Simulation summary

| Compound | Symmetry | System | Method | Remark | Magnetic moment [μB/atom] |
|---|---|---|---|---|---|
| YCo2Ni2B | C222 | - | DFT (PBEsol) | doubtful | 0.11 |
| MgFe2O3 | I4/mmm | - | DFT (PBEsol) | - | 1.33 |
| (110)-oriented Fe2CoPd surface | P4/mmm | 5.8 Å film | DFT (PBE) | - | 2.00 |
| NdB6 | Pm-3m | - | r2SCAN meta-GGA | - | 0.48 |
| Fe6Co4NiPt | C2/m | - | BLYP | - | 2.04 |
| CoCu2 | I4/mmm | - | RPBE | - | 0.52 |
| CrCl3 | - | sheet | HSE06 hybrid DFT | - | 0.75 |
| (001)-oriented FeCo2 surface | I4/mmm | 10.6 Å film | DFT (PBEsol) | - | 1.99 |
| (11-20)-oriented FeCo3 surface | P-6m2 | 6.1 Å film | DFT (PBEsol) | - | 1.96 |
| (11-20)-oriented RhCu surface | P-6m2 | 8.0 Å film | DFT (PBEsol) | doubtful | 0.00 |
| (110)-oriented rocksalt CrN surface | Fm-3m | 4.3 Å film | DFT (PBEsol) | not the ground state; doubtful | 1.03 |
| NiCu | - | slab model of the (001) surface, about 8 Å thick ({311} on the underlying cubic axes), with Fe for the outermost Cu | DFT-LDA | - | 0.94 |